First-principles data

hydroxylated m-ZrO2(-111) with 4.5 bridging OH/nm², bis(ethylcyclopentadienyl)ruthenium adsorbed on a full inhibitor layer of butanethiol (bound by BuSH + OH* → C4H9S* + H2O; 3.0 per nm²), 1.33 nm² periodic slab model
functional: HSE06-D3(BJ)//r2SCAN+rVV10
remark: not checked against measurements
molecular adsorption energy (negative if bound): -0.91 eV